First-principles data

ordered PbCdS1.5Te0.5 (010) surface [Cm], 8.2 Å film by r²SCAN (remark: doubtful: the cells may differ in a second way, such as a distortion that only some of them made, so their differences needn't come from the stated change) => surface energy 0.28 J/m²
PtCu6Zn [P4/mmm], Zn(Cu)^{×} center (site 1 of 2), 32-atom cell by r²SCAN => mean outward shift of the defect site's first shell of neighbours 0.017 Å, largest shift of a host atom 0.043 Å